{"formula": "MnAu6Zn8", "sg": "R-3", "xc": "r2SCAN", "bulk modulus [GPa]": 108}
{"formula": "RuPt", "sg": "R-3m", "xc": "r2SCAN", "bulk modulus [GPa]": 291}